Computed values

At the HSE06 hybrid DFT level, MnNiS$_{2}$O$_{8}$ in P$\bar{3}$m1, no. 164 shows an E$_{f}$ of -1.52 eV atom⁻¹.

According to SevenNet-l3i5 (machine-learned potential), Nb4CrCN4 in I4mm has an E$_{f}$ of -0.72 eV atom⁻¹.